Calculated properties

PBEsol gives the band of the Si-O stretch of OH bonded to Si (mixed with the bend of OH bonded to Si; motion of the slab's own bonds; 6 modes per cell) at the reacting site before the step O-H* + SiMe2(NMe2)2 → O-SiMe(NMe2)2* + CH4 on low-cristobalite SiO₂(101) (single-silanol coverage: 4.9 nm⁻²) (1.6 nm² cell) (remark: such values missed their lab check in r2SCAN+rVV10) an intensity-weighted centroid of the harmonic frequencies of 906 1/cm.